AlFe3Y2 [R-3m], Hf_Y defect, 1-in-8 replacement | GGA-PBEsol | lattice constant a 5.104 Å | lattice constant c 12.53 Å | mean distance from the doped site to its 16 nearest neighbours 2.983 Å | change in volume per atom -1.644 %
CaAg2 [Imma], Y substituting for Ca, 1 in 8 | r²SCAN+SOC | density of states within about 0.4 eV of the Fermi level 0.435 states/eV per atom
MnCr5, thin (100)-oriented layer, roughly 13 Å in thickness, corresponding to a {100} face of the cubic parent | GGA-PBEsol (remark: doubtful) | lattice constant a 2.804 Å | lattice constant b 5.609 Å | mean distance to the nearest neighbour 2.401 Å | height between the outermost atoms 11.16 Å
Mg5ZnIn2 [C2/m], neutral In-on-Mg antisite (next to 4 In, 6 Mg and 2 Zn), 32-atom cell, from the pure elements | GGA-PBEsol | defect formation energy 0.0 eV